compound; symmetry; method; result
Y3ZrRh4; P4/mmm, tetragonal; DFT-r2SCAN; "λ 0.22; relative contribution of the three lowest phonon branches to λ 37 %; superconducting transition temperature 0.00 K; T_c^aniso 0.00 K; γ (with electron-phonon mass enhancement) 11 mJ/(K² mol of formula units); spin-summed density of states at the Fermi energy 0.48 per eV per atom"
ScZrN; P-6m2, hexagonal; DFT-r2SCAN; "λ 0.32; relative contribution of the three lowest phonon branches to λ 76 %; superconducting transition temperature 0.00 K; T_c^aniso 3.0 K; γ (with electron-phonon mass enhancement) 2.8 mJ/(K² mol of formula units); spin-summed density of states at the Fermi energy 0.30 per eV per atom"
YCu2Si2; I4/mmm, tetragonal; DFT-r2SCAN; "λ 0.22; relative contribution of the three lowest phonon branches to λ 27 %; superconducting transition temperature 0.00 K; T_c^aniso 0.00 K; γ (with electron-phonon mass enhancement) 3.4 mJ/(K² mol of formula units); spin-summed density of states at the Fermi energy 0.23 per eV per atom"
La5PtSe4; I4/mmm, tetragonal; DFT-r2SCAN; "λ 0.49; relative contribution of the three lowest phonon branches to λ 49 %; superconducting transition temperature 0.47 K; T_c^aniso 0.80 K; superconducting transition temperature from the McMillan formula 0.56 K; superconducting transition temperature from the Allen–Dynes formula 0.58 K"
YCoC2; Amm2; DFT-r2SCAN; "λ 0.26; relative contribution of the three lowest phonon branches to λ 22 %; superconducting transition temperature 0.00 K; T_c^aniso 0.00 K; γ (with electron-phonon mass enhancement) 3.9 mJ/(K² mol of formula units); spin-summed density of states at the Fermi energy 0.33 per eV per atom"
Sc5AsS5; C2/m, monoclinic; DFT-r2SCAN; "λ 0.26; relative contribution of the three lowest phonon branches to λ 7 %; superconducting transition temperature 0.00 K; T_c^aniso 0.00 K; γ (with electron-phonon mass enhancement) 10 mJ/(K² mol of formula units); spin-summed density of states at the Fermi energy 0.31 per eV per atom"
Co3Ga; Fm-3m, cubic; DFT-PBEsol; "electron-phonon mass enhancement parameter λ of minority-spin carriers 0.49; λ_tr (minority spin) 0.54"
YPt2Sn; P6_3/mmc, hexagonal; PBEsol + SOC; "λ 0.32; relative contribution of the three lowest phonon branches to λ 16 %; superconducting transition temperature 0.00 K; T_c^aniso 0.00 K; γ (with electron-phonon mass enhancement) 5.9 mJ/(K² mol of formula units); spin-summed density of states at the Fermi energy 0.48 per eV per atom"
IrPdB; Fdd2, orthorhombic; DFT-r2SCAN; "λ 0.38; relative contribution of the three lowest phonon branches to λ 30 %; superconducting transition temperature 0.16 K; T_c^aniso 0.17 K; superconducting transition temperature from the McMillan formula 0.18 K; superconducting transition temperature from the Allen–Dynes formula 0.18 K"
Y2HfN3; P-3m1; DFT-r2SCAN; "λ 0.38; relative contribution of the three lowest phonon branches to λ 16 %; superconducting transition temperature 0.40 K; T_c^aniso 0.43 K; superconducting transition temperature from the McMillan formula 0.49 K; superconducting transition temperature from the Allen–Dynes formula 0.50 K"
Pt3Te2; R32; DFT-r2SCAN; "λ 0.26; relative contribution of the three lowest phonon branches to λ 32 %; superconducting transition temperature 0.00 K; T_c^aniso 0.00 K; γ (with electron-phonon mass enhancement) 5.0 mJ/(K² mol of formula units); spin-summed density of states at the Fermi energy 0.34 per eV per atom"
YZn5; P6/mmm, hexagonal; DFT-r2SCAN; "λ 0.40; relative contribution of the three lowest phonon branches to λ 35 %; superconducting transition temperature 0.22 K; T_c^aniso 0.25 K; superconducting transition temperature from the McMillan formula 0.25 K; superconducting transition temperature from the Allen–Dynes formula 0.25 K"
L21 Co2MnGa; -; DFT-PBEsol; "electron-phonon mass enhancement parameter λ of minority-spin carriers 0.043; λ_tr (minority spin) 0.042"
W2CoB2; Immm; DFT-r2SCAN; "λ 0.34; relative contribution of the three lowest phonon branches to λ 24 %; superconducting transition temperature 0.11 K; T_c^aniso 0.24 K; superconducting transition temperature from the McMillan formula 0.13 K; superconducting transition temperature from the Allen–Dynes formula 0.13 K"
Hf3Cu4Si2; P-62m, hexagonal; PBEsol + SOC; "λ 0.29; relative contribution of the three lowest phonon branches to λ 20 %; superconducting transition temperature 0.00 K; T_c^aniso 0.00 K; γ (with electron-phonon mass enhancement) 11 mJ/(K² mol of formula units); spin-summed density of states at the Fermi energy 0.41 per eV per atom"
TaW; Pm-3m, cubic; DFT-r2SCAN; "λ 0.46; relative contribution of the three lowest phonon branches to λ 65 %; superconducting transition temperature 0.60 K; T_c^aniso 0.76 K; superconducting transition temperature from the McMillan formula 0.73 K; superconducting transition temperature from the Allen–Dynes formula 0.74 K"